DFT results

Crystal	Symmetry	Method	Remark	Result
Ba2RhO5	Pnma, orthorhombic	r²SCAN	-	maximum magnetic moment on an individual atom 1.14 μB; μ_0M_s 0.00 T; E(lowest non-FM order) − E(FM) -17 meV per magnetic atom
Ni3SnTe4	R-3m	r2SCAN+rVV10	-	maximum magnetic moment on an individual atom 0.29 μB; μ_0M_s 0.00 T; abs(P(E_F)) 0.00 %; E(lowest non-FM order) − E(FM) -5 meV per magnetic atom
Pr4Mn8GeSi3C4	Pm	PBEsol	4f moments left out; the magnetic order is undecided	maximum magnetic moment on an individual atom 1.29 μB; μ_0M_s 0.01 T; abs(P(E_F)) 4 %; E(lowest non-FM order) − E(FM) -14 meV per magnetic atom
Ru2VO4F2	Pmn2_1, orthorhombic	r2SCAN+U	the magnetic order is undecided	maximum magnetic moment on an individual atom 1.75 μB; μ_0M_s 0.00 T; abs(P(E_F)) 0.00 %; E(lowest non-FM order) − E(FM) -11 meV per magnetic atom
SrCa2BiN3	C2/m, monoclinic	r²SCAN	-	maximum magnetic moment on an individual atom 0.25 μB; μ_0M_s 0.01 T; abs(P(E_F)) 8 %
YBiIrO5	P2_1/c, monoclinic	r2SCAN+rVV10	-	maximum magnetic moment on an individual atom 0.16 μB; μ_0M_s 0.00 T; E(lowest non-FM order) − E(FM) -5.9 meV per magnetic atom
CoMo6Se8	R-3	r²SCAN	-	maximum magnetic moment on an individual atom 2.28 μB; μ_0M_s 0.00 T; abs(P(E_F)) 0.00 %; E(lowest non-FM order) − E(FM) -14 meV per magnetic atom
BiGeRuO7	P-1, triclinic	r2SCAN+rVV10	the magnetic order is undecided	maximum magnetic moment on an individual atom 0.37 μB; μ_0M_s 0.08 T; abs(P(E_F)) 100 %; E(lowest non-FM order) − E(FM) 0.0 meV per magnetic atom
GeMoO4	P2/c, monoclinic	r²SCAN	-	maximum magnetic moment on an individual atom 0.38 μB; μ_0M_s 0.00 T; E(lowest non-FM order) − E(FM) -2 meV per magnetic atom
VWN3	P3m1, trigonal	r²SCAN	-	maximum magnetic moment on an individual atom 0.25 μB; μ_0M_s 0.01 T; abs(P(E_F)) 24 %; E(lowest non-FM order) − E(FM) 13 meV per magnetic atom
Ag2SiO3(O2)	P2_1, monoclinic	r²SCAN	-	maximum magnetic moment on an individual atom 0.50 μB; μ_0M_s 0.00 T; E(lowest non-FM order) − E(FM) -15 meV per magnetic atom
Ni2Sc2O5	C2	r2SCAN+U	-	maximum magnetic moment on an individual atom 1.69 μB; μ_0M_s 0.00 T; E(lowest non-FM order) − E(FM) -48 meV per magnetic atom
LiMnP	P4/nmm, tetragonal	r²SCAN	-	maximum magnetic moment on an individual atom 3.83 μB; μ_0M_s 0.00 T; E(lowest non-FM order) − E(FM) -525.9 meV per magnetic atom
AlRuO3	C2/m, monoclinic	r²SCAN	the magnetic order is undecided	maximum magnetic moment on an individual atom 0.68 μB; μ_0M_s 0.00 T; E(lowest non-FM order) − E(FM) -1 meV per magnetic atom
FeGa2N3	Cmc2_1, orthorhombic	r²SCAN	-	maximum magnetic moment on an individual atom 3.49 μB; μ_0M_s 0.00 T; E(lowest non-FM order) − E(FM) -245 meV per magnetic atom
CaNiPd4	P-6m2, hexagonal	r²SCAN	-	maximum magnetic moment on an individual atom 0.97 μB; μ_0M_s 0.00 T; abs(P(E_F)) 0.00 %; E(lowest non-FM order) − E(FM) -20 meV per magnetic atom
MoMnGe	Pnma	PBEsol	-	maximum magnetic moment on an individual atom 1.96 μB; μ_0M_s 0.00 T; abs(P(E_F)) 0.00 %; E(lowest non-FM order) − E(FM) -7 meV per magnetic atom
Fe3OsO7	P-1	r2SCAN+U	-	maximum magnetic moment on an individual atom 3.87 μB; μ_0M_s 0.20 T
MnInSi	P4/nmm, tetragonal	r²SCAN	-	maximum magnetic moment on an individual atom 2.86 μB; μ_0M_s 0.00 T; abs(P(E_F)) 0.00 %; E(lowest non-FM order) − E(FM) -180 meV per magnetic atom
Y2Cr2S5	R-3m, rhombohedral	r2SCAN+rVV10	the magnetic order is undecided	maximum magnetic moment on an individual atom 3.16 μB; μ_0M_s 0.00 T; abs(P(E_F)) 0.00 %; E(lowest non-FM order) − E(FM) -1 meV per magnetic atom
Ni4Al2O7	P-3m1, trigonal	r2SCAN+U+rVV10	-	maximum magnetic moment on an individual atom 1.68 μB; μ_0M_s 0.00 T; E(lowest non-FM order) − E(FM) -83 meV per magnetic atom
BiWO4	P-1, triclinic	r2SCAN+U	-	maximum magnetic moment on an individual atom 0.38 μB; μ_0M_s 0.00 T; E(lowest non-FM order) − E(FM) -13.5 meV per magnetic atom
Sr2Ni15Cu2	R-3m, rhombohedral	r²SCAN	-	maximum magnetic moment on an individual atom 0.69 μB; μ_0M_s 0.40 T; abs(P(E_F)) 70 %; E(lowest non-FM order) − E(FM) 38 meV per magnetic atom
MoMn4OsZn2C	Pmmm, orthorhombic	r²SCAN	-	maximum magnetic moment on an individual atom 3.12 μB; μ_0M_s 1.22 T; abs(P(E_F)) 17 %; E(lowest non-FM order) − E(FM) 54.9 meV per magnetic atom
FeCoGe2	Pm-3m, cubic	r²SCAN	-	maximum magnetic moment on an individual atom 1.87 μB; μ_0M_s 0.29 T; abs(P(E_F)) 21 %; E(lowest non-FM order) − E(FM) -64 meV per magnetic atom
SrNiC	C2/m, monoclinic	r²SCAN	the magnetic order is undecided	maximum magnetic moment on an individual atom 0.62 μB; μ_0M_s 0.00 T; abs(P(E_F)) 0.00 %; E(lowest non-FM order) − E(FM) -4 meV per magnetic atom
CuCo3O5	P3m1	r2SCAN+U	-	maximum magnetic moment on an individual atom 2.06 μB; abs(P(E_F)) 8 %
Ba2As	I4_1/amd, tetragonal	r²SCAN	the magnetic order is undecided	maximum magnetic moment on an individual atom 0.06 μB; μ_0M_s 0.06 T; abs(P(E_F)) 45 %
VNi3P3	Pbam	r2SCAN+rVV10	-	maximum magnetic moment on an individual atom 1.02 μB; μ_0M_s 0.00 T; abs(P(E_F)) 0.00 %; E(lowest non-FM order) − E(FM) -39 meV per magnetic atom
SrCu2F6	Pmn2_1, orthorhombic	r²SCAN	-	maximum magnetic moment on an individual atom 0.74 μB; μ_0M_s 0.00 T; E(lowest non-FM order) − E(FM) -40 meV per magnetic atom
Cr3ZnB	Cmcm, orthorhombic	r²SCAN	the magnetic order is undecided	maximum magnetic moment on an individual atom 2.79 μB; μ_0M_s 0.00 T; abs(P(E_F)) 0.00 %
Pt3C	C2/m, monoclinic	r²SCAN	the magnetic order is undecided	maximum magnetic moment on an individual atom 0.07 μB; μ_0M_s 0.03 T; abs(P(E_F)) 3 %; E(lowest non-FM order) − E(FM) 0.0 meV per magnetic atom